PBEsol on r2SCAN geometries predicts that Ir diffusing by the vacancy mechanism in TiSi2 (titanium disilicide) [No. 63] (substituting for Ti, with an Ti vacancy partner, cell setting a < c < b) (remark: not checked against measurements) has a solute–vacancy binding energy (positive = attractive) of 0.25 eV.